Calculated properties

Task: estimate the HISS result for BaEu4Cd [P4/mmm] (remark: doubtful: it relaxed to a cell whose proportions differ from the given one's by over 8%).
Answer: theoretical band gap 0.00 eV

Task: estimate the SCAN result for fcc Ca (+1.5% uniaxial strain along [111]).
Answer: density of states within about 0.2 eV of the Fermi level 1.158 states/eV per atom, mean Fermi velocity 4.494 10⁵ m/s, Drude plasma energy (mean over directions) 4.671 eV, Drude plasma energy (in the basal plane) 4.723 eV, Drude plasma energy (along c) 4.566 eV and resistivity times mean free path, ρλ (mean over directions) 12.60 10⁻¹⁶ Ω m²